Computed values

Within r2SCAN, a neutral gallium vacancy in La3Zn2Ga (Cmmm, orthorhombic) (24-site supercell) is found to have a near-Fermi-level density of states (DOS, window half-width ≈ 0.4 eV) of 0.943 states/eV per atom. Within BEEF-vdW, Nb3Ge (Cmcm, orthorhombic) is found to have a near-Fermi-level density of states (DOS, window half-width ≈ 0.4 eV) of 0.696 states/eV per atom. InGaSe2 (Pmm2) was studied in r2SCAN+D3(BJ), where its directionally averaged hole effective mass (harmonic mean) equals 0.279 m0. The (110) surface of Mg3Au2In (Pmc21, orthorhombic) (11.9 Å thick film) was studied in PET-MAD-S 1.6 (machine-learned potential), where its surface formation energy equals 1.03 J/m2. A neutral S vacancy in HfSnS2Te2 (P-3m1) (24-atom cell) was studied in LDA, where its near-Fermi-level density of states (DOS, window half-width ≈ 0.4 eV) equals 0.242 states/eV per atom. Within r2SCAN, Gd2Bi2S3O3 (Cm, monoclinic) is found to have a calculated band gap Eg of 2.33 eV. Within HSE06, Ga substituting for Hg in Cd2Hg2ZnS5 (F222) (1 in 6) is found to have a calculated largest Eg near the Fermi energy of 1.427 eV and a calculated occupied-unoccupied gap of 0.000 eV. Within PBEsol, Nb substituting for Ti in Cr2TiTa2C5 (R3m) (1 in 4) (remark: not the ground state; doubtful: two programs disagree under PBEsol) is found to have a total spin moment per cell of 7.795 μ_B. Within SCAN+rVV10, substitutional boron on the aluminum site (site 1 of 3) in In3Ga2Al3As8 (Cm, monoclinic) (1 of 9 replaced) (remark: doubtful: it includes the strain energy of another functional's geometry) is found to have a substitution energy of 1.96 eV. In2Se2S3 (C2/m, monoclinic) was studied in MS-PBEl, where its calculated band gap Eg equals 1.04 eV. Within MACE-MPA-0 (machine-learned potential), substitutional lead on the bismuth site in ScBi2AlO6 (P21/c, monoclinic) (1 of 8 replaced) is found to have a substitution energy of 0.45 eV. Within AM05, SrMn2SiGe (Cmcm) is found to have a near-Fermi-level density of states (DOS, window half-width ≈ 0.4 eV) of 0.633 states/eV per atom, a spin polarisation near the Fermi level of -34.54 %, a largest local spin magnetic moment μ_spin of 2.032 μ_B and a mixing energy relative to SrMn2Ge2 and SrMn2Si2 in the I4/mmm structure of -1.028 meV/atom. Within optB88-vdW, a neutral ruthenium vacancy in Zr6RuIn (R-3, rhombohedral) (32-atom supercell, elemental reference states) (remark: doubtful: it includes the strain energy of another functional's geometry) is found to have a formation energy E_f of 2.79 eV. A neutral native yttrium interstitial in YCuP (P63/mmc, hexagonal) (24-site supercell) was studied in mBEEF, where its near-Fermi-level density of states (DOS, window half-width ≈ 0.4 eV) equals 0.313 states/eV per atom. The (010) surface of BaAg5Zn2 (Immm) (11.4 Å film) was studied in r2SCAN, where its near-Fermi-level density of states (DOS, window half-width ≈ 0.2 eV) equals 0.376 states/eV per atom. Within LDA, a sheet of PbBi2Po4 (R-3m, rhombohedral) (1 layer thick) is found to have a directionally averaged hole effective mass (harmonic mean) of 0.202 m0. A sheet of Ge2O3 was studied in LDA, where its valence band maximum below the vacuum level equals 6.14 eV. The (101) surface of Mn2GeSe4 (I-42m, tetragonal) (15.2 Å thick film) was studied in r2SCAN (remark: not the ground state), where its conduction band minimum below the vacuum level equals 4.92 eV. Within HSE06, the (10-10) surface of FePt3 (P63/mmc, hexagonal) (9.5 Å thick film) (remark: doubtful: it includes the strain energy of another functional's geometry) is found to have a surface formation energy of 1.90 J/m2. Bi2YInO6 (Pc, monoclinic) was studied in PBEsol (remark: doubtful), where its directionally averaged hole effective mass (harmonic mean) equals 1.957 m0. Within r2SCAN+SOC, Mo6PtNi (P4/mmm, tetragonal) is found to have a near-Fermi-level density of states (DOS, window half-width ≈ 0.4 eV) of 0.852 states/eV per atom. The (110) surface of inverse Heusler Mn2CoGa (6.0 Å thick film) was studied in N12 (remark: doubtful: it includes the strain energy of another functional's geometry), where its surface formation energy equals 2.64 J/m2. Within HSE06, Ba2IrGaN (P4/mmm, tetragonal) is found to have an incompressibility of 63 GPa. Within HSE06, a neutral cobalt antisite on the manganese site in a sheet of Mn2CoO6 (27-site supercell) (remark: not the ground state) is found to have a valence band maximum below the vacuum level of 9.53 eV. Within HSE06, a neutral molybdenum vacancy (8-fold site) in Mo5Cr4 (I4/mmm, tetragonal) (27-site supercell) is found to have a near-Fermi-level density of states (DOS, window half-width ≈ 0.4 eV) of 0.552 states/eV per atom. Within MACE-MPA-0 (machine-learned potential), the (10-10) surface of ZrRh3Ge2 (P63/mmc, hexagonal) (7.3 Å thick film) is found to have a surface formation energy of 1.71 J/m2. Within PBEsol, C substituting for N (site 3 of 5) in Ga7AlN5As3 (P1) (1 in 10) (remark: doubtful: it relaxed to a cell whose proportions differ from the given one's by over 8%) is found to have a near-Fermi-level density of states (DOS, window half-width ≈ 0.4 eV) of 0.088 states/eV per atom. Within PBEsol, Bi substituting for Cr (site 2 of 2) in Cr2MoVO6 (R3) (1 in 8) is found to have a substitution energy of 4.49 eV. InGa3Al2As6 (C2, monoclinic) was studied in PET-OMat-S (machine-learned potential), where its average volume per atom equals 24.6 A^3/atom. Within vdW-DF-C09, B5N3As2 (Cm, monoclinic) (remark: doubtful: it includes the strain energy of another functional's geometry) is found to have a ΔHf of -0.45 eV per atom. Within PBEsol, the (100) surface of MgAuZn2 (I4/mmm) (8.1 Å film) is found to have a surface formation energy of 1.12 J/m2. Within PBEsol, substitutional copper on the nickel site in Zr2NiGe2 (C2/m, monoclinic) (1 of 6 replaced) is found to have a substitution energy of 0.70 eV.